Calculated properties

Pt2Se3Te (#12)
functional: r2SCAN+rVV10
remark: without LO-TO splitting
top optical phonon: 221 cm-1

AgB2O6Sr2 (#12)
functional: DFT-r2SCAN
rms displacement along one axis at 298 K (Ag): 0.090 Å
rms displacement along one axis at 298 K (Sr): 0.096 Å
rms displacement along one axis at 298 K (B): 0.091 Å
rms displacement along one axis at 298 K (O): 0.109 Å